| formula | symmetry | method | electronic permittivity | ionic permittivity | refractive index | birefringence | reflectance below the gap | electronic polarisability [Å³ per formula unit] |
|---|---|---|---|---|---|---|---|---|
| monoclinic BaCaFeN2 | C2/m | r²SCAN and HSE06 | 6.37 | 7.33 | 2.52 | 0.328 | 0.187 | 15.1 |